Simulation summary

1. monoclinic Ta2O5 (space group C2): r²SCANh formation energy -2.68 eV atom⁻¹ [measured: Ta2O5 (β, orthorhombic): formation enthalpy = -2047.3 kJ/mol]
2. tetragonal Au15Cu30K14 (space group P4/mmm): r²SCAN crystal density 7.63 g/cm3, decomposition energy (negative if stable) 56 meV atom⁻¹, atomization energy per atom 3.16 eV atom⁻¹, DOS(EF) 0.18 per eV per atom
3. monoclinic V2PdBa2O8 (space group C2/m): r²SCAN net magnetization 0.00 μB/atom
4. cubic BN (space group F-43m), temperature: 300: r²SCAN largest eigenvalue of κ_lat (r2SCAN, phonon BTE, T = 300 K) 849.76 W/m-K, isotopically pure average lattice thermal conductivity at room temperature (r2SCAN, BTE) 1880.78 W/m-K, four-phonon scattering fraction for heat-carrying modes at room temperature from the Boltzmann transport equation with r2SCAN 1.0 %, phonon MFP at 50% of cumulative κL at room temperature from the Boltzmann transport equation with r2SCAN 316.6 nm, a-axis lattice thermal conductivity at room temperature (r2SCAN, phonon BTE) 849.76 W/m-K, lattice thermal conductivity along the b axis at room temperature (BTE, r2SCAN) 849.76 W/m-K [measured: thermal conductivity = 7.4 W/(cm K) (zincblende)]